First-principles data

Zr₃TaGa₂ (P3̄m1) was studied in DFT (r2SCAN), where its calculated E_g equals 0.00 eV.
Within DFT (r2SCAN), In₂PbZnCl₆ (R3̄) (remark: doubtful) is found to have a CBM effective mass of 0.47 m0.
Co₇Ni₂Cu (P3m1) was studied in DFT (r2SCAN), where its magnetization M equals 1.40 μ_B/atom.
CdZnSnO₄ (Pmma) was studied in DFT (PBEsol), where its compression modulus equals 146 GPa.
Within rev-vdW-DF2, P₄SeO₇ (P1̄) (under 8 GPa) is found to have a CBM effective mass of 0.73 m0.
ordered Ta₀.₂₅Nb₀.₇₅W₀.₅Mo₁.₅ (Immm) was studied in DFT (LDA) (remark: doubtful: it includes the strain energy of another functional's geometry), where its ΔH_f equals -0.06 eV atom⁻¹.
Au₃AsSeS₂ (Cm) was studied in rev-vdW-DF2, where its volume equals 22.7 Å^3/atom.
Within PET-OMat-S (machine-learned potential), LaGaWO₆ (P312) is found to have a G_Hill of 51.99 GPa, a polycrystalline Young's modulus (Hill) of 138.0 GPa, a single-crystal elastic constant C11 of 239.1 GPa, a single-crystal elastic constant C12 of 115.8 GPa, a single-crystal elastic constant C13 of 89.44 GPa and a single-crystal elastic constant C33 of 162.9 GPa.
In experiments on unstrained AuSn (B8_1, P63/mmc), the band gap is 0 eV (a metal, no gap). delta-AuSn (P6₃/mmc) (ε_[0001] = -1.5%, uniaxial) was studied in hybrid DFT (HSE06), where its calculated E_g equals 0.00 eV.
SnSTe (P3m1) was studied in r²SCAN+D3(BJ) (remark: doubtful), where its volume equals 27.5 Å^3/atom.
CsTlCu₂Br₄ (I222) was studied in DFT (LDA) (remark: doubtful), where its CBM effective mass equals 5.00 m0.
Within DFT (r2SCAN), C₆H₁₂N₃OP (R3m) (under 2 GPa) is found to have a direction-averaged hole mass m_h (harmonic mean) of 1.841 m0.
Mg2Al3GaO8 (R-3m) was studied in DFT (r2SCAN), where its unit cell dimension a equals 5.739 Å, its c-axis length equals 14.23 Å, its mass density equals 4.017 g/cm3 and its average nearest-neighbor distance equals 1.927 Å.
Experimentally, CsReO4 (Pnma) has a formation enthalpy of -1076 kJ/mol (298 K). α-CsReO₄ was studied in DFT (PBEsol), where its ΔH_f equals -1.86 eV atom⁻¹.
AlP₂N₃ (P3̄m1) was studied in optB88-vdW, where its N(E) within ~0.4 eV of E_F equals 0.181 states/eV per atom.
CoCu₇ (Fm3̄m) was studied in hybrid DFT (HSE06) (remark: not the ground state; doubtful), where its G_Hill equals 56.71 GPa, its polycrystalline Young's modulus (Hill) equals 148.1 GPa, its single-crystal elastic constant C11 equals 171.1 GPa, its single-crystal elastic constant C12 equals 105.4 GPa, its single-crystal elastic constant C44 equals 81.72 GPa and its Voigt-Reuss-Hill Poisson ratio ν_VRH equals 0.306.
Within DFT (PBEsol), CuNiO₂ (Pmmm) (ε_[010] = -0.5%, uniaxial) is found to have a volume of 10.1 Å^3/atom.
ordered Al₀.₅In₀.₅SiTe₃ (P312) was studied in rev-vdW-DF2, where its ΔH_f equals -0.22 eV atom⁻¹.
Within vdW-DF, YCuAl₄Ge₂ (R3̄m) is found to have a N(E) within ~0.2 eV of E_F of 0.185 states/eV per atom.
Within SevenNet-0 (machine-learned potential), Sr2GeO4 (I4/mmm) is found to have a compression modulus of 111 GPa.
Within DFT (PBEsol), MgCdY₆Zn₄ (P4/mmm) is found to have a volume of 23.2 Å^3/atom.
Within DFT (r2SCAN), ordered Mg₀.₄Cd₀.₂Zn₀.₄Se (I4̄m2) (ε_[100] = +2.4%, uniaxial) is found to have a volume of 25.5 Å^3/atom.
Within GLLB-SC, a 2D form of InBr₃ is found to have a CBM effective mass of 0.82 m0.
NbNO₂F₆ (C2/m) (under 0.5 GPa) was studied in HSE06+BSE, where its binding energy of the lowest zero-momentum exciton equals 3.080 eV, its energy of the lowest optically active exciton equals 4.265 eV and its refractive index n at 589 nm with electron-hole interaction equals 1.654.
NaLi₂LaP₂ (P3̄m1) was studied in DFT (PBEsol), where its CBM effective mass equals 0.41 m0.
Mg2Hg3ZnS6 (P3m1) was studied in AM05, where its CBM effective mass equals 0.11 m0.
Within MACE-MPA-0 (machine-learned potential), Co₄Pd (R3̄m) is found to have a single-crystal elastic constant C44 of 79.54 GPa, a Voigt-Reuss-Hill Poisson ratio ν_VRH of 0.285, a polycrystalline longitudinal sound velocity of 5.707 km s⁻¹, a v_t (polycrystal) of 3.131 km s⁻¹ and a Debye temperature from elastic wave velocities of 453.9 K.
Experimentally, unstrained Ir (cubic, Fm-3m) has a density of 22.5 g/cm³. fcc Ir (-3% biaxial strain parallel to (110)) was studied in DFT (r2SCAN), where its mass density equals 23.24 g/cm3, its average nearest-neighbor distance equals 2.642 Å, its distance from iridium to the closest atom in its first coordination shell equals 2.642 Å, its maximum first-shell Ir–neighbour separation r_max equals 2.782 Å and its strain perpendicular to the (110) plane equals 2.121 %.
Within MACE-MPA-0 (machine-learned potential), ZnMn4Se2Te3 (I-4m2) is found to have a single-crystal elastic constant C44 of 19.59 GPa, a Voigt-Reuss-Hill Poisson ratio ν_VRH of 0.334, a polycrystalline longitudinal sound velocity of 3.677 km s⁻¹, a v_t (polycrystal) of 1.835 km s⁻¹ and a Debye temperature from elastic wave velocities of 198.4 K.
Within GW (G₀W₀@r²SCAN), NaAgTa₂N₄ (C2) (I4̄ site ordering) is found to have a calculated E_g of 2.74 eV.
MgY₂ (I4/mmm) was studied in DFT (r2SCAN), where its volume equals 29.7 Å^3/atom.
Li2CaAg2Bi2 (R-3m) was studied in TASK, where its calculated E_g equals 0.00 eV.